{"formula": "cubic Ag₂O(111)", "sg": "Pn3̄m", "case": "10.9 Å thick film", "xc": "WC", "valence band maximum below the vacuum level [eV]": 5.02}
{"formula": "TiS₂", "sg": "P6₃/mmc", "case": "sheet, N = 2 layers", "xc": "rVV10", "valence band maximum below the vacuum level [eV]": 6.59}
{"formula": "HfSSe", "sg": "P3m1", "case": "sheet, 4 layers", "xc": "rSCAN", "remark": "doubtful", "valence band maximum below the vacuum level [eV]": 6.00}
{"formula": "w-BN", "sg": "P63mc", "case": "(11-20) surface, 3.8 Å film", "xc": "HSE06@PBE", "valence band maximum below the vacuum level [eV]": 7.09}